Computed values

Formula	Space group	Theory	Bulk modulus [GPa]
strontium silver germanide (Sr₂AgGe₂)	C2/m	MACE-MPA-0 (machine-learned potential)	29
Ge₂Mg₂P₃Sb	C2	DFT (PBEsol)	60
Hf5In	P-62m	DFT (PBEsol)	114
Ge₂Si₂TiW	F222	PET-OMAD-S (machine-learned potential)	163
KSScSe	C2/m	DFT (PBEsol)	48
lanthanum rhodium phosphide (LaRhP)	P6₃/mmc	PET-OMat-S (machine-learned potential)	112
ordered LuSe₀.₇₅S₀.₂₅	Pm3̄m	HSE06 hybrid DFT	95
potassium rubidium cadmium phosphide (K₂Rb₂CdP₂)	R3m	PBEsol+D3(BJ)	21